Formula; Case; Functional; Remark; Result
aqueous InCl2(H2O)-NH2 + HCl reaction (In–N cleavage, InN cluster model); 3 additional explicit water molecules, 1 M preassociated etchant, incoming ligand binds to the metal first; ωB97M-V/SMD//B3LYP-D4; "this method missed its lab check; includes the metal's uptake of water; the metal may hold too few waters"; "Gibbs free energy of the reactant complex relative to the separated reactants at 25 °C -60.9 kJ/mol; first transition-state free energy referenced to the reactants at infinite separation (indium–chlorine bond formation, 25 °C) -34.5 kJ/mol; Gibbs free energy change from the separated reactants to the bond-intact intermediate bearing a new non-water ligand on the metal center at 25 °C -68.3 kJ/mol; G(TS2) − G(separated reactants) for the In–N bond-breaking step at 25 °C -18.9 kJ/mol; G(product complex) − G(separated reactants) at 25 °C -49.1 kJ/mol"
rupture of the Si–N linkage of Si(NH2)2F–NHSiH3 (a molecular model of silicon nitride) by HF and H3O⁺ acting together in water; reactants plus 3 explicit H2O, preformed etchant complex conc. 1 M, associative mechanism; r2SCAN-D4/SMD//B3LYP-D4; this method missed its lab check; "Gibbs free energy of the reactant complex relative to the separated reactants at 25 °C -14.1 kJ/mol; G(TS1) − ΣG(isolated reactants) at 25 °C (Si–F bond formation and 3 H transfers) -7.2 kJ/mol; relative Gibbs energy of intermediate 1 (adduct, 25 °C, separated reactants = 0) -92.2 kJ/mol; ΔG‡(TS2) with respect to the separated reactants for Si–O bond formation at 25 °C -79.1 kJ/mol; second-intermediate free energy referenced to the free reactants (adduct, 25 °C) -111.6 kJ/mol; relative Gibbs energy of intermediate 3 (adduct, 25 °C, separated reactants = 0) -101.4 kJ/mol"
aqueous-phase oxidation of the Ge-H bond in the GeH(GeH3)2-H cluster model of Ge by the HO2⁻ anion; 6 extra explicit waters, c(etchant) = 1 mol/L, oxidation in one step; ωB97M-V/SMD//B3LYP-D4; this method missed its lab check; "Gibbs free energy of the reactant complex relative to the separated reactants at 25 °C 20.5 kJ/mol; G(product complex) − G(separated reactants) at 25 °C -332.4 kJ/mol"
aqueous oxidation of the Ge-Ge bond of GeH2(GeH3)-GeH3 (a cluster model of germanium) by H2O2 with F⁻; one-step oxidation by 1 molar preassociated etchant with 3 added explicit waters; ωB97M-V/C-PCM//B3LYP-D4; this method missed its lab check; "Gibbs free energy of the reactant complex relative to the separated reactants at 25 °C 38.3 kJ/mol; G(product complex) − G(separated reactants) at 25 °C -298.4 kJ/mol"
the aqueous cleavage of the Si-Si bond of Si(OH)3-SiH3 (a cluster model of silicon) by F⁻; 1 further explicit water, etchant at 1 mol/L, associative path; PBE0-D3(BJ)/SMD//B3LYP-D4; "this method missed its lab check; with so few waters the separated reactants lie too high, so the etchant seems too reactive"; "Gibbs free energy of the reactant complex relative to the separated reactants at 25 °C -19.0 kJ/mol; first transition-state free energy referenced to the reactants at infinite separation (silicon–fluorine bond formation, 25 °C) 8.7 kJ/mol; free energy of the adduct intermediate relative to the isolated reactants at 25 °C -7.3 kJ/mol; Gibbs free energy of TS2 (Si–Si cleavage and H transfer) relative to the separated reactants at 25 °C 2.3 kJ/mol; G(product complex) − G(separated reactants) at 25 °C -91.7 kJ/mol"
wet-etch step in which aqueous H3O⁺ breaks the Si-Cl bond of SiH2(SiH3)-Cl (a model cluster for silicon previously etched with a halogen) by acid hydrolysis; 3 extra explicit H2O, [etchant] = 1 M, associative pathway; ωB97M-V/C-PCM//B3LYP-D4; "this method missed its lab check; probably too high, as the hydronium must stay beside the bond"; "Gibbs free energy of the reactant complex relative to the separated reactants at 25 °C 42.5 kJ/mol; free energy of the adduct intermediate relative to the isolated reactants at 25 °C 63.7 kJ/mol; free energy of the second transition state (Si–Cl bond breaking and hydrogen transfer) with respect to the isolated reactants at 25 °C 80.5 kJ/mol; G(product complex) − G(separated reactants) at 25 °C 74.6 kJ/mol"
aqueous-phase oxidation of the Ge-H bond in the GeH(GeH3)(OH)-H cluster model of Ge by the HO2⁻ anion; 3 more waters included explicitly, 1 mol dm⁻³ etchant, oxidation proceeds stepwise; ωB97M-V/SMD//B3LYP-D4; this method missed its lab check; "Gibbs free energy of the reactant complex relative to the separated reactants at 25 °C 13.5 kJ/mol; free energy of the adduct intermediate relative to the isolated reactants at 25 °C 14.3 kJ/mol; G(product complex) − G(separated reactants) at 25 °C -356.0 kJ/mol"
cleavage of the Si–N bond of the silicon nitride cluster model Si(NHSiH3)(OH)2-NHSiH3 by HF in aqueous solution; 3 extra explicit H2O, [etchant] = 1 M, associative pathway; PBE0-D3(BJ)/SMD//B3LYP-D4; this method missed its lab check; "Gibbs free energy of the reactant complex relative to the separated reactants at 25 °C 24.3 kJ/mol; first transition-state free energy referenced to the reactants at infinite separation (silicon–fluorine bond formation, 25 °C) 55.5 kJ/mol; relative Gibbs energy of intermediate 1 (adduct, 25 °C, separated reactants = 0) -5.7 kJ/mol; second-intermediate free energy referenced to the free reactants (adduct, 25 °C) -1.9 kJ/mol; G(TS2) − G(separated reactants) for the Si–N bond-breaking step at 25 °C 3.2 kJ/mol; G(product complex) − G(separated reactants) at 25 °C -33.9 kJ/mol"
H3PO4-assisted reaction of H2O with Si(SiH3)3-H (Si cluster model) that breaks the Si–H bond in aqueous solution; with 3 extra water molecules treated explicitly, 1 mol L⁻¹ etchant, direct pathway involving no adduct; ωB97M-V/C-PCM//B3LYP-D4; this method missed its lab check; "Gibbs free energy of the reactant complex relative to the separated reactants at 25 °C 35.0 kJ/mol; Gibbs free energy of activation for Si–O bond formation, Si–H bond cleavage and 4 H transfers at 25 °C relative to the separated reactants 157.5 kJ/mol; G(product complex) − G(separated reactants) at 25 °C -10.0 kJ/mol"
rupture of the Si–N linkage of Si(NH2)(OH)2–NH2 (a molecular model of silicon nitride) by HF and H3O⁺ acting together in water; reactants plus 3 explicit H2O, preformed etchant complex conc. 1 M, associative mechanism; ωB97M-V/C-PCM//B3LYP-D4; this method missed its lab check; "Gibbs free energy of the reactant complex relative to the separated reactants at 25 °C -28.1 kJ/mol; first transition-state free energy referenced to the reactants at infinite separation (silicon–oxygen bond formation, 25 °C) -21.0 kJ/mol; relative Gibbs energy of intermediate 1 (adduct, 25 °C, separated reactants = 0) -45.2 kJ/mol; TS2 free energy vs. free reactants (2 H transfers, 25 °C) -31.0 kJ/mol; second-intermediate free energy referenced to the free reactants (adduct, 25 °C) -94.8 kJ/mol; ΔG of TS3 vs. separated reactants (Si-F bond forming, 3 H transfers, 25 °C) -52.4 kJ/mol"
aqueous oxidation of the Si-Si bond of Si(SiH3)2(OH)-SiH3 (a cluster model of silicon) by H2O2 with H3O⁺; one-step oxidation by 1 molar preassociated etchant with 3 added explicit waters; r2SCAN-D4/SMD//B3LYP-D4; this method missed its lab check; "Gibbs free energy of the reactant complex relative to the separated reactants at 25 °C 12.5 kJ/mol; Gibbs energy of the transition state relative to the separated reactants (2 Si-O bonds form, Si-Si breaks, O-O breaks and 3 H transfers, 25 °C) 66.6 kJ/mol; G(product complex) − G(separated reactants) at 25 °C -502.7 kJ/mol"
cleavage of the Si–C bond in Si(CH3)3-CH3, a molecular model of low-k organosilicate glass, by the HF2⁻ ion in water; with 3 extra water molecules treated explicitly, 1 mol L⁻¹ etchant, direct pathway involving no adduct; PBE0-D3(BJ)/SMD//B3LYP-D4; this method missed its lab check; "Gibbs free energy of the reactant complex relative to the separated reactants at 25 °C 30.8 kJ/mol; Gibbs energy of the transition state relative to the separated reactants (Si-F forms, Si-C breaks and H transfer, 25 °C) 184.0 kJ/mol; G(product complex) − G(separated reactants) at 25 °C -57.2 kJ/mol"
Si–Si bond scission by OH⁻ in water for the silicon model cluster SiH2(OH)–SiF3; 3 extra explicit H2O, [etchant] = 1 M, associative pathway; DLPNO-CCSD(T)/CBS//B3LYP-D4 plus ωB97M-V/SMD solvation; this method missed its lab check; "Gibbs free energy of the reactant complex relative to the separated reactants at 25 °C -25.9 kJ/mol; G(TS1) − ΣG(isolated reactants) at 25 °C (Si–O bond formation and 2 H transfers) 29.4 kJ/mol; relative Gibbs energy of intermediate 1 (adduct, 25 °C, separated reactants = 0) -23.0 kJ/mol; ΔG_TS2 (Si-Si breaking, T = 25 °C, relative to the free reactants) -15.3 kJ/mol; ΔG(IM2) relative to isolated reactants (bond cleaved, new group on central atom, T = 25 °C) -53.0 kJ/mol; Gibbs energy of the third transition state relative to the separated reactants (2 Si-O bonds form and H transfer, 25 °C) -3.2 kJ/mol"
H2O2-mediated Ge–O bond scission in the GeO2 model cluster GeCl(OH)2-OGeH3 in water without cleavage of the etchant's O–O bond; 3 extra explicit H2O, [etchant] = 1 M, associative pathway; ωB97M-V/SMD//B3LYP-D4; this method missed its lab check; "Gibbs free energy of the reactant complex relative to the separated reactants at 25 °C 17.6 kJ/mol; G(TS1) − G(separated reactants) for Ge–O bond formation with H transfer at 25 °C 42.5 kJ/mol; relative Gibbs energy of intermediate 1 (adduct, 25 °C, separated reactants = 0) 38.1 kJ/mol; Gibbs free energy of the second transition state (H transfer) relative to the separated reactants at 25 °C 41.7 kJ/mol; second-intermediate free energy referenced to the free reactants (adduct, 25 °C) 32.8 kJ/mol; Gibbs energy ΔG of the Ge–O bond-breaking transition state TS3 at 25 °C referenced to infinitely separated reactants 48.8 kJ/mol"
the aqueous cleavage of the Si-Si bond of Si(SiH3)2(OH)-SiH3 (a cluster model of silicon) by OH⁻; 1 further explicit water, etchant at 1 mol/L, associative path; LC-ωPBE-D3(BJ)/SMD//B3LYP-D4; "this method missed its lab check; with so few waters the separated reactants lie too high, so the etchant seems too reactive"; "Gibbs free energy of the reactant complex relative to the separated reactants at 25 °C -33.3 kJ/mol; G(TS1) − G(separated reactants) for Si–O bond formation with H transfer at 25 °C 26.3 kJ/mol; relative Gibbs energy of intermediate 1 (adduct, 25 °C, separated reactants = 0) -6.6 kJ/mol; ΔG_TS2 (Si-Si breaking, T = 25 °C, relative to the free reactants) 14.6 kJ/mol; ΔG(IM2) relative to isolated reactants (bond cleaved, new group on central atom, T = 25 °C) -5.1 kJ/mol; relative Gibbs energy of the third transition state (hydrogen transfer, 25 °C, separated reactants = 0) 1.1 kJ/mol"
the aqueous oxidation of the Ge-H bond of GeH(GeH3)2-H (a cluster model of germanium) by H2O2; no further explicit waters, etchant at 1 mol/L, one-step oxidation; LC-ωPBE-D3(BJ)/SMD//B3LYP-D4; this method missed its lab check; "Gibbs free energy of the reactant complex relative to the separated reactants at 25 °C 23.8 kJ/mol; G(product complex) − G(separated reactants) at 25 °C -340.9 kJ/mol"
breaking of the Si-N bond by OH⁻(aq) in SiN_x modeled as the cluster SiF3-NHSiH3; 3 extra explicit H2O, [etchant] = 1 M, associative pathway; r2SCAN-D4/SMD//B3LYP-D4; this method missed its lab check; "Gibbs free energy of the reactant complex relative to the separated reactants at 25 °C 4.1 kJ/mol; G(TS1) − G(separated reactants) for Si–O bond formation with H transfer at 25 °C 29.0 kJ/mol; relative Gibbs energy of intermediate 1 (adduct, 25 °C, separated reactants = 0) -72.9 kJ/mol; Gibbs free energy of the second transition state (H transfer) relative to the separated reactants at 25 °C -23.4 kJ/mol; second-intermediate free energy referenced to the free reactants (adduct, 25 °C) -26.9 kJ/mol; relative Gibbs energy of intermediate 3 (adduct, 25 °C, separated reactants = 0) -43.5 kJ/mol"
cleavage of the Si–N bond in the silicon nitride model cluster Si(NHSiH3)2F-NHSiH3 by aqueous HF2⁻ in the presence of NH4⁺; reactants plus 3 explicit H2O, preformed etchant complex conc. 1 M, associative mechanism; PBE0-D3(BJ)/SMD//B3LYP-D4; this method missed its lab check; "Gibbs free energy of the reactant complex relative to the separated reactants at 25 °C 26.7 kJ/mol; first transition-state free energy referenced to the reactants at infinite separation (silicon–fluorine bond formation, 25 °C) 50.8 kJ/mol; relative Gibbs energy of intermediate 1 (adduct, 25 °C, separated reactants = 0) 23.7 kJ/mol; TS2 free energy vs. free reactants (2 H transfers, 25 °C) 30.3 kJ/mol; second-intermediate free energy referenced to the free reactants (adduct, 25 °C) 6.4 kJ/mol; Gibbs energy ΔG of the Si–N bond-breaking transition state TS3 at 25 °C referenced to infinitely separated reactants 28.0 kJ/mol"
the aqueous cleavage of the Si-O bond of SiH2(OSiH3)-OSiH3 (a cluster model of hydrogen silsesquioxane) by water; 3 further explicit waters, in pure water, associative path; LC-ωPBE-D3(BJ)/SMD//B3LYP-D4; this method missed its lab check; "Gibbs free energy of the reactant complex relative to the separated reactants at 25 °C 26.5 kJ/mol; relative Gibbs energy of intermediate 1 (adduct, 25 °C, separated reactants = 0) 48.8 kJ/mol; Gibbs free energy of the second transition state (H transfer) relative to the separated reactants at 25 °C 72.9 kJ/mol; second-intermediate free energy referenced to the free reactants (adduct, 25 °C) 73.3 kJ/mol; G(product complex) − G(separated reactants) at 25 °C 29.9 kJ/mol"
aqueous cleavage of the Si-O bond of SiF3-OSO2OH (a cluster model of SiO2 in sulfuric acid) by water; microsolvated by 3 additional waters, in pure water, associative channel; ωB97M-V/SMD//B3LYP-D4; this method missed its lab check; "Gibbs free energy of the reactant complex relative to the separated reactants at 25 °C -54.0 kJ/mol; first transition-state free energy referenced to the reactants at infinite separation (silicon–oxygen bond formation, 25 °C) -41.8 kJ/mol; relative Gibbs energy of intermediate 1 (adduct, 25 °C, separated reactants = 0) -58.4 kJ/mol; Gibbs free energy of the second transition state (H transfer) relative to the separated reactants at 25 °C -43.2 kJ/mol; second-intermediate free energy referenced to the free reactants (adduct, 25 °C) -72.6 kJ/mol; Gibbs energy ΔG of the Si–O bond-breaking transition state TS3 at 25 °C referenced to infinitely separated reactants -56.7 kJ/mol"
aqueous Si–O scission in a SiF3-OSiH3 cluster used to model SiO2 (H2O as the attacking species, ethylenediamine as the promoter); 3 extra explicit H2O, [etchant] = 1 M, associative pathway; r2SCAN-D4/SMD//B3LYP-D4; this method missed its lab check; "Gibbs free energy of the reactant complex relative to the separated reactants at 25 °C 28.3 kJ/mol; relative Gibbs energy of intermediate 1 (adduct, 25 °C, separated reactants = 0) -57.9 kJ/mol; relative Gibbs energy of TS2 (Si-O formation and H transfer, 25 °C, separated reactants = 0) -14.3 kJ/mol; second-intermediate free energy referenced to the free reactants (adduct, 25 °C) -48.4 kJ/mol; Gibbs energy of the third activated complex (breaking of the Si-O bond and transfer of H) minus that of the separated reactants at 25 °C -16.2 kJ/mol; G(product complex) − G(separated reactants) at 25 °C -58.9 kJ/mol"
neutral aqueous hydrolysis of Ga(OH)2(H2O)–AsH2 (a cluster mimicking GaAs) at the Ga–As bond; no further explicit waters, etchant at 1 mol/L, hydrolysis; PBE0-D3(BJ)/SMD//B3LYP-D4; "this method missed its lab check; includes the metal's uptake of water; the metal may hold too few waters"; "Gibbs free energy of the reactant complex relative to the separated reactants at 25 °C 2.6 kJ/mol; Gibbs energy of the first transition state relative to the separated reactants (2 H transfers, 25 °C) 81.9 kJ/mol; free energy ΔG of the uncleaved intermediate (no group other than water added to the metal) measured from the separate reactants at 25 °C 24.2 kJ/mol; G(product complex) − G(separated reactants) at 25 °C 23.2 kJ/mol"
aqueous cleavage of the Si-O bond of Si(OH)3-OCH3 (a cluster model of deposited SiO2) by HF with H3O⁺; reactants plus 3 explicit H2O, preformed etchant complex conc. 1 M, associative mechanism; ωB97M-V/C-PCM//B3LYP-D4; this method missed its lab check; "Gibbs free energy of the reactant complex relative to the separated reactants at 25 °C 23.6 kJ/mol; G(TS1) − ΣG(isolated reactants) at 25 °C (Si–F bond formation and 3 H transfers) 61.9 kJ/mol; free energy of the adduct intermediate relative to the isolated reactants at 25 °C 8.1 kJ/mol; G(TS2) − G(separated reactants) for the Si–O bond-breaking step at 25 °C 8.4 kJ/mol; G(product complex) − G(separated reactants) at 25 °C -12.2 kJ/mol"
aqueous cleavage of the Si-Si bond of Si(OH)-Si across the dimer of a nine-atom cage cut from Si(100) and capped with H (a cluster model of silicon) by HF; 3 extra explicit H2O, [etchant] = 1 M, associative pathway; ωB97M-V/SMD//B3LYP-D4; this method missed its lab check; "Gibbs free energy of the reactant complex relative to the separated reactants at 25 °C 20.2 kJ/mol; relative Gibbs energy of intermediate 1 (adduct, 25 °C, separated reactants = 0) 54.6 kJ/mol; ΔG_TS2 (Si-Si breaking, T = 25 °C, relative to the free reactants) 56.0 kJ/mol; ΔG(IM2) relative to isolated reactants (bond cleaved, new group on central atom, T = 25 °C) 49.9 kJ/mol; ΔG(TS3, 2 H transfers) vs. separated reactants at 25 °C 51.5 kJ/mol; G(product complex) − G(separated reactants) at 25 °C -87.4 kJ/mol"
cleavage of the Si–N bond of the silicon nitride cluster model Si(OH)3-NHSiH3 by NH3 in aqueous solution; 3 extra explicit H2O, [etchant] = 1 M, associative pathway; LC-ωPBE-D3(BJ)/SMD//B3LYP-D4; this method missed its lab check; "Gibbs free energy of the reactant complex relative to the separated reactants at 25 °C 14.6 kJ/mol; G(TS1) − G(separated reactants) for Si–O bond formation with H transfer at 25 °C 59.5 kJ/mol; relative Gibbs energy of intermediate 1 (adduct, 25 °C, separated reactants = 0) 54.7 kJ/mol; Gibbs free energy of the second transition state (H transfer) relative to the separated reactants at 25 °C 59.9 kJ/mol; second-intermediate free energy referenced to the free reactants (adduct, 25 °C) 32.6 kJ/mol; Gibbs energy of the third activated complex (Si-N bond forming) minus the summed Gibbs energies of the individual reactants at 25 °C 85.3 kJ/mol"
reaction of the F⁻ anion with Si(CH3)3–NHSiH3 (model compound for SiCN) that cleaves the Si–N linkage in water; with 3 extra water molecules treated explicitly, 1 mol L⁻¹ etchant, direct pathway involving no adduct; LC-ωPBE-D3(BJ)/SMD//B3LYP-D4; this method missed its lab check; "Gibbs free energy of the reactant complex relative to the separated reactants at 25 °C 35.9 kJ/mol; ΔG‡ relative to separated reactants (Si-F forming, Si-N breaking, H transfer, 25 °C) 110.2 kJ/mol; G(product complex) − G(separated reactants) at 25 °C 71.4 kJ/mol"
aqueous cleavage of the Si-O bond of Si(OH)3-OSiH3 (a cluster model of SiO2) by water (helped by acetic acid); 3 extra explicit H2O, [etchant] = 1 M, associative pathway; ωB97M-V/SMD//B3LYP-D4; this method missed its lab check; "Gibbs free energy of the reactant complex relative to the separated reactants at 25 °C 10.2 kJ/mol; first transition-state free energy referenced to the reactants at infinite separation (silicon–oxygen bond formation, 25 °C) 58.4 kJ/mol; relative Gibbs energy of intermediate 1 (adduct, 25 °C, separated reactants = 0) 55.6 kJ/mol; Gibbs free energy of the second transition state (H transfer) relative to the separated reactants at 25 °C 78.3 kJ/mol; second-intermediate free energy referenced to the free reactants (adduct, 25 °C) 77.4 kJ/mol; relative Gibbs energy of intermediate 3 (adduct, 25 °C, separated reactants = 0) 69.4 kJ/mol"
the aqueous cleavage of the Ge-N bond of Ge(OH)3-NH2 (a cluster model of the oxidised surface of a nitride of Ge) by H3PO4; 3 further explicit waters, etchant at 1 mol/L, associative path; ωB97M-V/SMD//B3LYP-D4; this method missed its lab check; "Gibbs free energy of the reactant complex relative to the separated reactants at 25 °C -2.1 kJ/mol; first transition-state free energy referenced to the reactants at infinite separation (germanium–oxygen bond formation, 25 °C) 5.0 kJ/mol; free energy of the adduct intermediate relative to the isolated reactants at 25 °C -38.5 kJ/mol; G(TS2) − G(separated reactants) for the Ge–N bond-breaking step at 25 °C 3.4 kJ/mol; G(product complex) − G(separated reactants) at 25 °C -41.7 kJ/mol"
aqueous Ga-N scission with the HF/H3O⁺ pair as the etchant (Ga(OH)2(H2O)-NHGa(OH)2(H2O) cluster for GaN); 3 additional explicit water molecules, 1 M preassociated etchant, incoming ligand binds to the metal first; LC-ωPBE-D3(BJ)/SMD//B3LYP-D4; "this method missed its lab check; includes the metal's uptake of water; the metal may hold too few waters; forms with a further bridge, which can be much lower, were left out"; "Gibbs free energy of the reactant complex relative to the separated reactants at 25 °C -36.2 kJ/mol; first transition-state free energy referenced to the reactants at infinite separation (gallium–fluorine bond formation, 25 °C) -7.8 kJ/mol; Gibbs free energy change from the separated reactants to the bond-intact intermediate bearing a new non-water ligand on the metal center at 25 °C -54.0 kJ/mol; G(TS2) − G(separated reactants) for the Ga–N bond-breaking step at 25 °C 22.6 kJ/mol; G(product complex) − G(separated reactants) at 25 °C -71.5 kJ/mol"
wet-etch step in which aqueous HF breaks the Ge-O bond of Ge(GeH3)3-OH (a cluster representing germanium); with 3 extra water molecules treated explicitly, 1 mol L⁻¹ etchant, direct pathway involving no adduct; PBE0-D3(BJ)/SMD//B3LYP-D4; this method missed its lab check; "Gibbs free energy of the reactant complex relative to the separated reactants at 25 °C 8.6 kJ/mol; free energy of activation for Ge–F bond formation with Ge–O bond cleavage and 4 hydrogen transfers at 25 °C, measured from the isolated reactants 77.1 kJ/mol; G(product complex) − G(separated reactants) at 25 °C 14.2 kJ/mol"
Al–O bond cleavage in Al(OH)2(H2O)-OAl(OH)2(H2O) (a cluster model of Al2O3) by OH⁻ in aqueous solution; 3 additional explicit water molecules, 1 M etchant, hydrolysis; r2SCAN-D4/SMD//B3LYP-D4; "this method missed its lab check; includes the metal's uptake of water; the metal may hold too few waters; forms with a further bridge, which can be much lower, were left out"; "Gibbs free energy of the reactant complex relative to the separated reactants at 25 °C -63.4 kJ/mol; transition-state Gibbs energy with respect to the separated reactants (Al–O scission, 25 °C) -36.3 kJ/mol; G(product complex) − G(separated reactants) at 25 °C -52.9 kJ/mol"
Ga–O bond cleavage in Ga(OH)F(H2O)-OGa(OH)2(H2O) (a cluster model of Ga2O3) by HF2⁻ in aqueous solution; 3 additional explicit water molecules, 1 M etchant, pathway in which the metal first binds the incoming group; ωB97M-V/C-PCM//B3LYP-D4; "this method missed its lab check; includes the metal's uptake of water; the metal may hold too few waters; forms with a further bridge, which can be much lower, were left out"; "Gibbs free energy of the reactant complex relative to the separated reactants at 25 °C -13.6 kJ/mol; first transition-state free energy referenced to the reactants at infinite separation (gallium–fluorine bond formation, 25 °C) 7.4 kJ/mol; ΔG for forming the first intermediate, with the bond unbroken and a new non-water ligand on the metal, from the separate reactants at 25 °C -55.1 kJ/mol; ΔG‡(TS2) with respect to the separated reactants for Ga–F bond formation at 25 °C -35.3 kJ/mol; ΔG of the second intermediate vs. separated reactants (bond intact, new ligand other than H2O on the metal, 25 °C) -73.0 kJ/mol; Gibbs energy ΔG of the Ga–O bond-breaking transition state TS3 at 25 °C referenced to infinitely separated reactants -36.9 kJ/mol"